Calculated properties

Compound & Space group & Method & B$_{0}$ [GPa] \\
\hline
Ni$_{2}$SiSe$_{4}$ & Fd-3m & optPBE-vdW & 76 \\
GaPtSc$_{2}$ & P4/mmm & MACE-MPA-0 (machine-learned potential) & 93 \\
RhV$_{3}$Ta$_{2}$ & R-3m & r2SCAN meta-GGA & 230 \\
Pt$_{3}$YGe & P4mm & MACE-MPA-0 (machine-learned potential) & 115 \\
Pd$_{4}$TaW & P4/mmm & PET-OMat-S (machine-learned potential) & 188 \\
Na2Cu2CaBi2 & R-3m & r2SCAN meta-GGA & 36 \\
Al$_{6}$CoFeMn$_{4}$ & Amm2 & PET-OMat-S (machine-learned potential) & 147 \\
CdHg2Zn2S5 & R3m & Stillinger-Weber (force field) & 81 \\